## chlorine substituting for oxygen in amorphous indium gallium zinc oxide (In:Ga:Zn = 1:3:2), at an O site originally bonded to Ga at 1.82 Å, Zn at 1.99 Å, Zn at 2.00 Å, Zn at 2.02 Å
HSE results
remark: a learned potential made the glass; not checked against measurements; one site in one model; one of its charges may have a lower form; includes a lasting rearrangement of the glass
(+1/−1) transition level below the conduction band: -0.28 eV

## chlorine substituting for oxygen in amorphous indium gallium zinc oxide (In:Ga:Zn = 2:3:1), at an O site originally bonded to Ga at 1.88 Å, Ga at 2.02 Å, Zn at 2.12 Å, In at 2.22 Å
HSE results
remark: a learned potential made the glass; not checked against measurements; one site in one model; one of its charges may have a lower form; includes a lasting rearrangement of the glass
(+1/−1) transition level below the conduction band: -0.79 eV

## interstitial O in a non-crystalline In-Ga-Zn mixed oxide (In:Ga:Zn = 4:1:1 by moles of metal), at a site where it rests at charge 0 as a peroxide ion, with O bonded to Zn at 2.08 Å, In at 2.16 Å, and O bonded to In at 2.18 Å, In at 2.31 Å, Zn at 2.36 Å
HSE results
remark: a learned potential made the glass; not checked against measurements, and a related check on crystals missed; a single hole may be bound too weakly; one site in one model
(−1/−2) double acceptor level below the conduction band: 1.06 eV
(−1/−2) double acceptor level above the valence band: 1.14 eV

## O-site F in amorphous In-Zn mixed oxide ([In]:[Zn] = 1:2), at an O site originally bonded to Zn at 1.96 Å, Zn at 2.03 Å, In at 2.06 Å, In at 2.46 Å
HSE results
remark: a learned potential made the glass; not checked against measurements; one site in one model; one of its charges may have a lower form
(+1/−1) transition level below the conduction band: -0.91 eV

## V_O in amorphous In-Zn-O (In:Zn = 1:3 at. ratio), 153-atom sample no. 1
HSE06 (relaxed in HSE06) results
remark: a learned potential made the glass; not checked against measurements; the RPA puts such levels lower in energy
E_CBM − ε(+2/0), each charge state in its own ground-state site: -0.45 eV

## interstitial O in a non-crystalline In-Ga-Zn mixed oxide (In:Ga:Zn = 4:2:3 by moles of metal), at a site where it rests at charge 0 as a peroxide ion, with O bonded to In at 2.12 Å, In at 2.20 Å, In at 2.55 Å, and O bonded to Zn at 1.94 Å, In at 2.18 Å, Ga at 2.23 Å
r²SCAN results
remark: a learned potential made the glass; not checked against measurements, and a related check on crystals missed; a single hole may be bound too weakly; one site in one model; includes a lasting rearrangement of the glass
(0/−1) acceptor level below the conduction band: 0.69 eV
(0/−1) acceptor level above the valence band: 0.56 eV

## interstitial oxygen in amorphous indium zinc oxide (In:Zn = 2:1), at a site where it rests at charge 0 as a peroxide ion, with O bonded to Zn at 2.02 Å, In at 2.31 Å, and O bonded to In at 2.12 Å, Zn at 2.15 Å, Zn at 2.16 Å
HSE results
remark: a learned potential made the glass; not checked against measurements, and a related check on crystals missed; a single hole may be bound too weakly; one site in one model; includes a lasting rearrangement of the glass; a lower form of another sort isn't counted
(−1/−2) double acceptor level below the conduction band: 1.02 eV
(−1/−2) double acceptor level above the valence band: 0.82 eV

## single Ge atom adsorbed on a suspended h-BN monolayer
r²SCAN+rVV10+SOC results
remark: the conduction band edge is a weakly bound state; such values missed their lab check
(+2/+1) double donor level below the conduction band: 7.02 eV
(+1/0) donor level below the conduction band: 4.53 eV
(0/−1) acceptor level below the conduction band: 0.81 eV

## interstitial H in a non-crystalline In-Si-Zn mixed oxide (In:Si:Zn = 3:1:2 by moles of metal), 145-atom sample no. 6
HSE results
remark: a learned potential made the glass; not checked against measurements; the RPA puts such levels lower in energy
energy below the CB edge at which the formation energies of the most stable +1 site and the most stable -1 site cross (hydride only for charge -1): -0.69 eV
E_CBM − ε(+1/-1), each charge state in its own ground-state site: -0.30 eV

## interstitial hydrogen in amorphous tin zinc oxide (Sn:Zn = 1:2), 154-atom sample no. 5
HSE results
remark: a learned potential made the glass; not checked against measurements; the RPA puts such levels lower in energy
energy below the CB edge at which the formation energies of the most stable +1 site and the most stable -1 site cross (hydride only for charge -1): -0.75 eV
E_CBM − ε(+1/-1), each charge state in its own ground-state site: -0.09 eV

## interstitial O in amorphous Ga2O3, at a site where it rests at charge 0 as a peroxide ion, with O bonded to Ga at 1.93 Å, Ga at 1.95 Å, and O bonded to Ga at 1.93 Å
HSE results
remark: a learned potential made the glass; not checked against measurements, and a related check on crystals missed; a single hole may be bound too weakly; one site in one model; includes a lasting rearrangement of the glass
(0/−1) acceptor level below the conduction band: 1.28 eV
(−1/−2) double acceptor level below the conduction band: 1.95 eV
(0/−1) acceptor level above the valence band: 2.39 eV
(−1/−2) double acceptor level above the valence band: 1.71 eV

## interstitial O in a non-crystalline In-Ga-Zn mixed oxide (In:Ga:Zn = 5:1:3 by moles of metal), at a site where it rests at charge 0 as a peroxide ion, with O bonded to Zn at 1.97 Å, In at 2.35 Å, and O bonded to In at 2.11 Å, In at 2.16 Å
DD-PBE0 results
remark: a learned potential made the glass; not checked against measurements, and a related check on crystals missed; one site in one model
(0/−2) transition level below the conduction band: 1.02 eV

## interstitial hydrogen in amorphous indium antimony oxide (In:Sb = 5:1), mean over sites
HISS results
remark: a learned potential made the glass; not checked against measurements; some of its traps are shallow in r2SCAN, and may ionise in a larger cell
(+1/−1) transition level below the conduction band: -0.60 eV
+1/-1 defect level depth below the conduction band edge (positive = below E_C), after any hop to a lower-energy site in each charge state: -0.66 eV

## interstitial O in amorphous Ga-Zn oxide (Ga:Zn = 5:1), at a site where it rests at charge 0 as a peroxide ion, with O bonded to Ga at 1.98 Å, Zn at 2.02 Å, and O bonded to Ga at 1.89 Å, Zn at 2.06 Å
HISS results
remark: a learned potential made the glass; not checked against measurements, and a related check on crystals missed; a single hole may be bound too weakly; one site in one model; includes a lasting rearrangement of the glass
(0/−1) acceptor level below the conduction band: 1.44 eV
(0/−1) acceptor level above the valence band: 3.00 eV

## interstitial oxygen in amorphous gallium zinc oxide (Ga:Zn = 1:5), at a site where it rests at charge 0 as a peroxide ion, with O bonded to Zn at 2.02 Å, Zn at 2.03 Å, Zn at 2.10 Å, and O bonded to Zn at 1.96 Å, Zn at 2.16 Å
HSE06 (relaxed in HSE06) results
remark: a learned potential made the glass; not checked against measurements, and a related check on crystals missed; one site in one model; includes a lasting rearrangement of the glass
(0/−1) acceptor level below the conduction band: 0.85 eV
(0/−1) acceptor level above the valence band: 1.67 eV

## O at an interstitial site in low-density amorphous InGaZnO4, ρ = 4.75 g cm⁻³, at a site where it rests at charge 0 as a peroxide ion, with O bonded to Zn at 1.92 Å, In at 2.20 Å, and O bonded to In at 2.14 Å, In at 2.31 Å
r²SCAN results
remark: a learned potential made the glass; not checked against measurements, and a related check on crystals missed; a single hole may be bound too weakly; one site in one model; includes a lasting rearrangement of the glass
(−1/−2) double acceptor level below the conduction band: 1.26 eV
(−1/−2) double acceptor level above the valence band: 0.35 eV